Computed values

[PBE+D3] monoclinic Bi1 Sb3 Se3 Te3 (Pm, #6), two-dimensional (2D) nanosheet, 1 layer (remark: doubtful: it includes the strain energy of another functional's geometry): energy of cleavage = 0.40 J/m2